Relaxed structures from a DFT study of the reaction H2O(g) + CH3* → OH* + CH4(g) (exchange with a surface group; the molecule's H atom bonds to the surface group's C atom, and the rest of the molecule stays on the surface) at a surface Ga atom on otherwise H-covered GaN(0001)

They can include metastable forms and reference structures, such as a clean host or a free molecule. Learned potentials proposed many of the starting structures, and made any amorphous part.

A slab (B3CF9Ga48H22N48O), relaxed in r2SCAN+rVV10 with the first 45 atoms held:
132
Lattice="11.0051 0 0 -5.5026 9.5307 0 0 0 27.5" pbc="T T F"
F 3.091 1.156 6
F 8.459 2.099 6
F -0.544 3.099 6
F -2.412 4.332 6
F 2.956 5.276 6
F 4.958 6.276 6
F 3.091 7.509 6
F -2.546 8.453 6
F -0.544 9.453 6
B 3.668 0 6.457
B -1.834 3.177 6.457
B 3.668 6.354 6.457
H 9.171 0 6.987
H 0.917 1.588 6.987
H 6.42 1.588 6.987
H 3.668 3.177 6.987
H 0.917 4.765 6.987
H 6.42 4.765 6.987
H -1.834 6.354 6.987
H -4.585 7.942 6.987
H 0.917 7.942 6.987
N 3.668 0 7.997
N 9.171 0 7.997
N 0.917 1.588 7.997
N 6.42 1.588 7.997
N -1.834 3.177 7.997
N 3.668 3.177 7.997
N 0.917 4.765 7.997
N 6.42 4.765 7.997
N -1.834 6.354 7.997
N 3.668 6.354 7.997
N -4.585 7.942 7.997
N 0.917 7.942 7.997
Ga 1.834 0 8.635
Ga 7.337 0 8.635
Ga -0.917 1.588 8.635
Ga 4.586 1.588 8.635
Ga 1.834 3.177 8.635
Ga 7.337 3.177 8.635
Ga -0.917 4.765 8.635
Ga 4.585 4.765 8.635
Ga -3.668 6.354 8.635
Ga 1.834 6.354 8.635
Ga -0.917 7.942 8.635
Ga 4.585 7.942 8.635
N 1.829 0.001 10.577
N 7.336 0.001 10.567
N -0.915 1.585 10.581
N 4.588 1.594 10.576
N 1.836 3.177 10.566
N 7.332 3.175 10.581
N -0.914 4.768 10.58
N 4.586 4.761 10.582
N -3.669 6.354 10.565
N 1.83 6.353 10.581
N -0.914 7.939 10.577
N 4.587 7.945 10.581
Ga 3.669 0.003 11.22
Ga 9.169 0 11.224
Ga 0.919 1.59 11.227
Ga 6.415 1.587 11.231
Ga 3.668 3.174 11.232
Ga 9.17 3.176 11.222
Ga 0.92 4.763 11.226
Ga 6.42 4.766 11.223
Ga -1.834 6.356 11.223
Ga 3.668 6.354 11.226
Ga -4.584 7.944 11.225
Ga 0.917 7.943 11.226
N 3.67 0.005 13.17
N 0.923 1.595 13.162
N 6.415 1.581 13.168
N 3.663 3.171 13.169
N 9.169 3.176 13.189
N 0.923 4.76 13.165
N 6.422 4.77 13.159
N -1.84 6.356 13.157
N 3.668 6.355 13.196
N -4.58 7.941 13.161
N 0.918 7.948 13.161
N 3.662 9.528 13.163
Ga 1.828 0.005 13.81
Ga 7.335 0 13.848
Ga -0.901 1.563 13.798
Ga 4.588 1.597 13.838
Ga 7.304 3.174 13.8
Ga 4.599 4.736 13.804
Ga -0.904 4.792 13.795
Ga -3.667 6.355 13.839
Ga 1.804 6.357 13.805
Ga -0.914 7.936 13.806
Ga 4.604 7.967 13.803
Ga 1.837 3.176 13.859
N 1.819 0.006 15.744
N -0.912 7.926 15.738
N 4.591 1.601 15.786
N 10.093 1.565 15.76
N 1.833 3.178 15.774
N 7.309 3.178 15.762
N 4.602 4.745 15.762
N -0.907 4.783 15.757
N -3.666 6.354 15.754
N 1.811 6.355 15.777
N 4.602 7.962 15.774
N 1.836 9.526 15.761
Ga 9.167 3.175 16.029
Ga 3.672 6.349 16.037
Ga -1.837 9.527 16.221
Ga 9.143 0.001 16.517
Ga 0.927 1.599 16.496
Ga 6.426 1.567 16.509
Ga 3.65 3.176 16.549
Ga 0.924 4.739 16.518
Ga 6.433 4.79 16.508
Ga -1.849 6.359 16.479
Ga -4.56 7.935 16.471
Ga 0.909 7.965 16.485
H 0.892 1.533 18.048
H -1.824 6.382 18.039
H -4.471 7.994 18.041
H 0.813 7.982 18.048
H 6.463 1.566 18.061
H 0.869 4.782 18.066
H 6.444 4.787 18.059
H 3.674 9.52 18.067
O -1.949 9.326 18.251
C 3.67 3.293 18.508
H -2.804 8.906 18.474
H -1.253 8.73 18.575
H 3.474 4.32 18.827
H 2.898 2.659 18.945
H 4.64 2.996 18.907

A slab (B3CF9Ga48H22N48O), relaxed in r2SCAN+rVV10 with the first 45 atoms held:
132
Lattice="11.0051 0 0 -5.5026 9.5307 0 0 0 27.5" pbc="T T F"
F 3.091 1.156 6
F 8.459 2.099 6
F -0.544 3.099 6
F -2.412 4.332 6
F 2.956 5.276 6
F 4.958 6.276 6
F 3.091 7.509 6
F -2.546 8.453 6
F -0.544 9.453 6
B 3.668 0 6.457
B -1.834 3.177 6.457
B 3.668 6.354 6.457
H 9.171 0 6.987
H 0.917 1.588 6.987
H 6.42 1.588 6.987
H 3.668 3.177 6.987
H 0.917 4.765 6.987
H 6.42 4.765 6.987
H -1.834 6.354 6.987
H -4.585 7.942 6.987
H 0.917 7.942 6.987
N 3.668 0 7.997
N 9.171 0 7.997
N 0.917 1.588 7.997
N 6.42 1.588 7.997
N -1.834 3.177 7.997
N 3.668 3.177 7.997
N 0.917 4.765 7.997
N 6.42 4.765 7.997
N -1.834 6.354 7.997
N 3.668 6.354 7.997
N -4.585 7.942 7.997
N 0.917 7.942 7.997
Ga 1.834 0 8.635
Ga 7.337 0 8.635
Ga -0.917 1.588 8.635
Ga 4.586 1.588 8.635
Ga 1.834 3.177 8.635
Ga 7.337 3.177 8.635
Ga -0.917 4.765 8.635
Ga 4.585 4.765 8.635
Ga -3.668 6.354 8.635
Ga 1.834 6.354 8.635
Ga -0.917 7.942 8.635
Ga 4.585 7.942 8.635
N 1.83 0 10.577
N 7.335 0 10.567
N -0.915 1.585 10.58
N 4.588 1.593 10.577
N 1.836 3.177 10.566
N 7.332 3.176 10.581
N -0.915 4.77 10.581
N 4.587 4.761 10.581
N -3.668 6.354 10.566
N 1.83 6.354 10.582
N -0.914 7.939 10.576
N 4.587 7.946 10.58
Ga 3.671 0.001 11.221
Ga 9.169 -0.001 11.224
Ga 0.919 1.589 11.224
Ga 6.416 1.586 11.23
Ga -1.835 3.178 11.222
Ga 3.669 3.174 11.23
Ga 0.919 4.763 11.224
Ga 6.42 4.767 11.224
Ga -1.834 6.358 11.228
Ga 3.668 6.354 11.225
Ga -4.584 7.943 11.225
Ga 0.914 7.943 11.229
N 3.672 0.002 13.172
N 0.922 1.594 13.159
N 6.417 1.58 13.167
N -1.836 3.178 13.188
N 3.664 3.171 13.167
N 0.921 4.759 13.161
N 6.422 4.771 13.161
N -1.838 6.36 13.163
N 3.669 6.355 13.194
N -4.58 7.939 13.16
N 0.914 7.948 13.165
N 3.662 9.528 13.162
Ga 1.827 0.002 13.804
Ga -0.902 1.564 13.794
Ga 4.589 1.596 13.832
Ga 7.305 3.174 13.799
Ga 4.598 4.737 13.803
Ga -0.904 4.794 13.798
Ga -3.666 6.355 13.844
Ga 1.803 6.356 13.801
Ga -0.913 7.937 13.827
Ga 4.605 7.967 13.802
Ga 1.836 3.176 13.851
Ga 1.832 9.528 13.851
N 1.818 0.004 15.734
N 4.594 1.603 15.778
N 10.092 1.567 15.756
N 1.833 3.175 15.766
N 7.312 3.179 15.762
N 4.599 4.745 15.766
N -0.905 4.787 15.761
N -3.667 6.353 15.759
N 1.809 6.351 15.763
N -0.91 7.931 15.768
N 4.602 7.962 15.773
N 1.837 9.525 15.763
Ga -1.836 3.179 16.029
Ga 3.666 6.353 16.032
Ga 3.666 0.001 16.226
Ga 9.142 0.002 16.517
Ga 0.924 1.595 16.477
Ga 6.431 1.564 16.503
Ga 3.65 3.175 16.522
Ga 0.927 4.743 16.511
Ga 6.434 4.789 16.509
Ga -1.85 6.361 16.506
Ga -4.559 7.936 16.472
Ga 0.92 7.96 16.516
H 0.899 1.537 18.035
H -4.472 8.01 18.041
H 9.191 0.004 18.066
H 6.453 1.579 18.056
H 0.901 4.765 18.062
H 6.421 4.768 18.061
H -1.848 6.356 18.059
H 0.935 7.927 18.065
O 3.499 0.012 18.26
C 3.653 3.211 18.5
H -2.836 9.105 18.518
H 3.48 0.908 18.635
H 4.533 2.716 18.918
H 2.734 2.785 18.913
H 3.69 4.243 18.858

A slab (B3F9Ga48H18N48O), relaxed in r2SCAN+rVV10 with the first 45 atoms held:
127
Lattice="11.0051 0 0 -5.5026 9.5307 0 0 0 27.5" pbc="T T F"
F 3.091 1.156 6
F 8.459 2.099 6
F -0.544 3.099 6
F -2.412 4.332 6
F 2.956 5.276 6
F 4.958 6.276 6
F 3.091 7.509 6
F -2.546 8.453 6
F -0.544 9.453 6
B 3.668 0 6.457
B -1.834 3.177 6.457
B 3.668 6.354 6.457
H 9.171 0 6.987
H 0.917 1.588 6.987
H 6.42 1.588 6.987
H 3.668 3.177 6.987
H 0.917 4.765 6.987
H 6.42 4.765 6.987
H -1.834 6.354 6.987
H -4.585 7.942 6.987
H 0.917 7.942 6.987
N 3.668 0 7.997
N 9.171 0 7.997
N 0.917 1.588 7.997
N 6.42 1.588 7.997
N -1.834 3.177 7.997
N 3.668 3.177 7.997
N 0.917 4.765 7.997
N 6.42 4.765 7.997
N -1.834 6.354 7.997
N 3.668 6.354 7.997
N -4.585 7.942 7.997
N 0.917 7.942 7.997
Ga 1.834 0 8.635
Ga 7.337 0 8.635
Ga -0.917 1.588 8.635
Ga 4.586 1.588 8.635
Ga 1.834 3.177 8.635
Ga 7.337 3.177 8.635
Ga -0.917 4.765 8.635
Ga 4.585 4.765 8.635
Ga -3.668 6.354 8.635
Ga 1.834 6.354 8.635
Ga -0.917 7.942 8.635
Ga 4.585 7.942 8.635
N -0.916 1.585 10.579
N 4.588 1.593 10.58
N 1.835 3.176 10.571
N 7.334 3.178 10.579
N -0.917 4.771 10.58
N 4.586 4.761 10.586
N -3.666 6.356 10.566
N 1.828 6.356 10.581
N -0.914 7.937 10.573
N 4.589 7.946 10.58
N -3.674 9.529 10.573
N 1.833 9.528 10.564
Ga 9.167 -0.001 11.225
Ga 0.917 1.581 11.224
Ga 6.424 1.586 11.221
Ga -1.832 3.178 11.224
Ga 3.668 3.172 11.232
Ga 0.915 4.767 11.22
Ga 6.426 4.769 11.22
Ga -1.833 6.36 11.235
Ga 3.666 6.359 11.219
Ga -4.582 7.943 11.232
Ga 0.91 7.946 11.235
Ga -1.837 9.524 11.217
N 0.918 1.582 13.159
N 6.432 1.579 13.154
N -1.832 3.18 13.187
N 3.663 3.17 13.19
N 0.914 4.764 13.159
N 6.429 4.774 13.16
N -1.837 6.364 13.169
N 3.665 6.362 13.189
N -4.575 7.942 13.164
N 0.908 7.952 13.168
N -1.838 9.521 13.16
N 3.66 9.528 13.16
Ga 4.61 1.551 13.788
Ga 10.099 1.56 13.803
Ga 1.798 3.17 13.812
Ga 7.311 3.174 13.803
Ga -0.911 4.798 13.809
Ga 4.61 4.765 13.763
Ga 1.796 6.362 13.803
Ga 4.61 7.975 13.804
Ga -3.666 9.528 13.846
Ga -3.661 6.362 13.857
Ga -0.921 7.944 13.859
Ga 1.834 9.525 13.86
N 4.626 1.576 15.735
N 1.817 0.001 15.761
N 7.333 0 15.77
N 10.095 1.565 15.755
N 1.814 3.168 15.768
N 7.32 3.188 15.755
N -0.895 4.785 15.77
N 4.599 4.76 15.78
N 1.803 6.35 15.757
N -3.668 6.352 15.767
N -0.918 7.943 15.782
N 4.597 7.962 15.762
Ga -1.827 3.176 16.04
Ga 3.65 6.377 16.041
Ga 3.663 3.135 16.069
Ga 3.655 0.001 16.425
Ga 9.139 0.001 16.522
Ga 0.92 1.557 16.536
Ga 6.443 1.573 16.532
Ga 0.925 4.762 16.529
Ga 6.466 4.789 16.529
Ga -1.845 6.376 16.52
Ga -4.562 7.939 16.511
Ga 0.9 7.971 16.531
H 0.833 1.641 18.074
H 6.474 1.663 18.07
H 6.383 4.747 18.073
H 0.967 4.755 18.075
H -1.842 6.326 18.07
H 0.974 7.895 18.073
H 6.413 7.936 18.062
H 3.69 9.528 18.067
O 3.722 0.423 18.177
H -2.271 9.379 18.771
